At the r²SCAN level, the H-doped Σ19(331)[1-10] symmetric tilt GB of fcc Cu (ground-state solute position, one solute per 1.11 nm² of boundary) shows a distance between the hydrogen solute and its closest copper neighbor of 1.78 Å, a q_Bader of the H solute of -0.29 e and a volume of the Voronoi polyhedron around the H solute of 7.5 Å³.